Calculated properties

With DFT (PBEsol), we obtain for the molybdenum nitride Mo3N4 in No. 58 a mass density of 7.69 g/cc, a decomposition energy ΔEd (compound minus competing phases) of 31 meV atom⁻¹ and a density of states at the Fermi energy of 0.11 per eV per atom.
Calculations on the rhenium silicide ReSi2 in No. 180 with DFT (r2SCAN) yield a mass density of 10.25 g/cc, a decomposition energy ΔEd (compound minus competing phases) of 336 meV atom⁻¹, an atomization energy per atom of 5.68 eV/atom and a density of states at the Fermi energy of 0.29 per eV per atom. Experiment gives ReSi2 (tetragonal, I4/mmm) a density of 10.66 g/cm³.
With DFT (r2SCAN), we obtain for intermetallic Rh3Sn2Bi in No. 191 a mass density of 10.53 g/cc, a decomposition energy ΔEd (compound minus competing phases) of 16 meV atom⁻¹, an atomization energy per atom of 4.57 eV/atom and a density of states at the Fermi energy of 0.29 per eV per atom.
Calculations on the magnesium beryllium hydride MgBeH4 in No. 141 with r2SCAN+rVV10 yield a mass density of 1.27 g/cc, a decomposition energy ΔEd (compound minus competing phases) of 4 meV atom⁻¹ and an atomization energy per atom of 2.69 eV/atom.
With DFT (r2SCAN), we obtain for the iron chromium tungsten nitride Fe2CrWN4 in No. 63 a mass density of 8.88 g/cc, an atomization energy per atom of 5.43 eV/atom and a density of states at the Fermi energy of 0.203 per eV per atom.
Calculations on SbSiTe3 in No. 148 with r2SCAN+rVV10 yield a mass density of 5.46 g/cc, a decomposition energy ΔEd (compound minus competing phases) of -25 meV atom⁻¹ and an atomization energy per atom of 3.16 eV/atom.
With DFT (r2SCAN), we obtain for the hafnium tantalum carbide HfTa4C3 in No. 166 a mass density of 14.46 g/cc, a decomposition energy ΔEd (compound minus competing phases) of 5 meV atom⁻¹, an atomization energy per atom of 8.42 eV/atom and a density of states at the Fermi energy of 0.21 per eV per atom.
With DFT (r2SCAN), we obtain for ReCu5AgBe3 in P4mm a mass density of 9.42 g/cc, an atomization energy per atom of 4.11 eV/atom and a density of states at the Fermi energy of 0.386 per eV per atom.
Calculations on the scandium indium sulfide Sc2InS4 in No. 12 with DFT (r2SCAN) yield a mass density of 3.37 g/cc and a decomposition energy ΔEd (compound minus competing phases) of 35 meV atom⁻¹.
Calculations on the lithium calcium oxide Li2CaO in No. 129 with DFT (r2SCAN) yield a mass density of 1.69 g/cc, a decomposition energy ΔEd (compound minus competing phases) of 31 meV atom⁻¹, an atomization energy per atom of 3.60 eV/atom and a density of states at the Fermi energy of 0.25 per eV per atom.
Calculations on wurtzite ZnS in P63mc with DFT (r2SCAN) yield a mass density of 4.13 g/cc, a decomposition energy ΔEd (compound minus competing phases) of -597 meV atom⁻¹ and an atomization energy per atom of 3.19 eV/atom. When ZnS (P63mc) is measured, the density is 4.084 g/cm³ (wurtzite 2H, X-ray density). When ZnS (phase not stated) is measured, the cohesive energy is 3.16 eV per atom.
With DFT (r2SCAN), we obtain for the lithium gallium titanium oxide LiGaTi2O6 in No. 162 a mass density of 4.62 g/cc, a decomposition energy ΔEd (compound minus competing phases) of 184 meV atom⁻¹ and an atomization energy per atom of 5.79 eV/atom.
Calculations on half-Heusler HfNiSi with DFT (r2SCAN) yield a mass density of 9.26 g/cc, a decomposition energy ΔEd (compound minus competing phases) of 64 meV atom⁻¹ and an atomization energy per atom of 6.08 eV/atom.
With DFT (r2SCAN), we obtain for the aluminum chromium zirconium nitride Al3CrZr24N32 in No. 221 a mass density of 6.30 g/cc, a decomposition energy ΔEd (compound minus competing phases) of 31 meV atom⁻¹, an atomization energy per atom of 6.85 eV/atom and a density of states at the Fermi energy of 0.14 per eV per atom.
With r2SCAN+rVV10, we obtain for Hg4Ga2Te6IBr in No. 6 a mass density of 6.60 g/cc, a decomposition energy ΔEd (compound minus competing phases) of 29 meV atom⁻¹ and an atomization energy per atom of 2.25 eV/atom.
Calculations on KNa3Li(CN2)2(N3) in C2/m with DFT (r2SCAN) yield a mass density of 2.21 g/cc and an atomization energy per atom of 4.36 eV/atom.
Calculations on the thorium beryllium arsenide ThBeAs2 in No. 14 with DFT (r2SCAN) yield a mass density of 7.53 g/cc, a decomposition energy ΔEd (compound minus competing phases) of 112 meV atom⁻¹ and an atomization energy per atom of 4.74 eV/atom.
With r2SCAN+U, we obtain for LiNiAsO4 in No. 62 a mass density of 4.59 g/cc and a decomposition energy ΔEd (compound minus competing phases) of 5 meV atom⁻¹.
Calculations on the sodium indium aluminum telluride Na4In3AlTe8 in No. 111 with r2SCAN+rVV10 yield a mass density of 5.08 g/cc, a decomposition energy ΔEd (compound minus competing phases) of 3 meV atom⁻¹ and an atomization energy per atom of 3.01 eV/atom.
With DFT (r2SCAN), we obtain for the molybdenum oxide MoO3 in No. 4 a mass density of 4.45 g/cc and an atomization energy per atom of 5.61 eV/atom. In the lab, MoO3 (molybdite, orthorhombic, Pnma) shows a density of 4.692 g/cm³ (294 K). In the lab, MoO3 (rhombic, Pnma) shows a cohesive energy of 5.5367 eV per atom (0 K).
Calculations on BNH in Cm with r2SCAN+rVV10 yield a mass density of 1.62 g/cc and an atomization energy per atom of 5.32 eV/atom.
Calculations on the strontium calcium silver arsenide SrCaAg2As2 in No. 164 with rev-vdW-DF2 yield a mass density of 5.85 g/cc and a decomposition energy ΔEd (compound minus competing phases) of 24 meV atom⁻¹.
With r2SCAN+D4, we obtain for the titanium selenide TiSe5 in No. 42 a mass density of 4.82 g/cc, a decomposition energy ΔEd (compound minus competing phases) of 73 meV atom⁻¹ and a density of states at the Fermi energy of 0.01 per eV per atom.
Calculations on Zr3BeB3N in No. 160 with DFT (r2SCAN) yield a mass density of 6.11 g/cc, a decomposition energy ΔEd (compound minus competing phases) of 30 meV atom⁻¹, an atomization energy per atom of 6.65 eV/atom and a density of states at the Fermi energy of 0.12 per eV per atom.